At the r2SCAN+rVV10 level, a GeSe(001)/GaSb(110) junction shows a separation work of 0.39 J/m^2, a shortest interfacial contact distance of 2.49 Å and an interface dipole potential of 0.17 eV.

According to r2SCAN+rVV10, a ZrN(100)/ZnSiN$_2$(010) junction (remark: this method failed a lab check: work of separation) has a separation work of 1.74 J/m^2.